Simulation summary

clean (001) face of HfO2 in the monoclinic phase, surface Hf atom (bonded to 5 O, and to 2 Cl of the adsorbate; 0.8 Å below the adsorbate-free surface's top heavy atom) beside intact adsorbed Si2Cl6, surface concentration Γ = 0.95 nm⁻² by r2SCAN on r2SCAN+rVV10 geometries (remark: the surface is metastable, as it has a lower form; at best metastable, as a reacted form is lower) => ground-state q_Bader(Hf) 2.58 e, final-state partial charge on Hf from Bader analysis, including the charge of the core hole 2.69 e
TiN(111)/Hf0.5Zr0.5O2 (orthorhombic)/TiN(111) + 5.6 O/nm², Hf atom (bonded to 1 N at 2.01 Å and 6 O at 2.10 to 2.38 Å; bonded to the added N; 2.9 Å into the orthorhombic Hf0.5Zr0.5O2 from the electrode's outer plane that the polarization points towards) at N on O's site (4.0 Å into the orthorhombic Hf0.5Zr0.5O2 from the electrode's outer plane that the polarization points towards) in a stack by r2SCAN (remark: one small model of the interface; the oxide has a head-to-head domain wall) => q_Bader(Hf) in the ground state 2.62 e, number of extra electrons on the core-ionised atom in bands within approximately 1 eV of the Fermi level 0.57
Au in Fm-3m, no. 225, Hf substituting for Au at the (111) coherent twin boundary by r2SCAN (VASP) => Bader charge of Hf at the site nearest the fault plane 2.0 e, minimum Hf–Au separation for the site nearest the fault plane 2.890 angstrom, off-site shift Δr(Hf) at the site closest to the fault 0.00 angstrom, hafnium Bader net charge away from the fault (bulk-like site) 2.0 e, shortest nearest-neighbour distance d(Hf–Au) at a site remote from the fault 2.890 angstrom, distance of the Hf atom from its ideal site in the bulk-like region far from the fault 0.00 angstrom
HfSiO4 in I41/amd, vacancy of O next to interstitial H, charge +1, atom: Hf with 7 O at 2.02 to 2.27 Å and 1 H at 2.31 Å, 2.3 Å from the defect by r2SCAN (remark: the H fills the vacancy) => Hf Bader charge q (ground state) 2.69 e, Hf Bader charge variation ΔQ with respect to the perfect lattice -0.05 e
AlN(10-10), with one F on each top Al and one H on each top N, Hf atom (bonded to 4 N, and to 2 F of the surface) of intact adsorbed Hf(NMe2)4, surface concentration Γ = 1.08 nm⁻² by r2SCAN on r2SCAN+rVV10 geometries => ground-state q_Bader(Hf) 2.43 e, final-state partial charge on Hf from Bader analysis, including the charge of the core hole 2.43 e, gain in QTAIM electron population of the adsorbate due to the core hole (exaggerates the charge transfer) 0.14
bare Pd(111) surface, Hf atom (bonded to 4 Cl, and to 3 Pd of the surface) of intact adsorbed HfCl4, surface concentration Γ = 0.95 nm⁻² by r2SCAN on r2SCAN+rVV10 geometries => ground-state q_Bader(Hf) 2.18 e, final-state partial charge on Hf from Bader analysis, including the charge of the core hole 1.98 e, gain in QTAIM electron population of the adsorbate due to the core hole (exaggerates the charge transfer) 0.97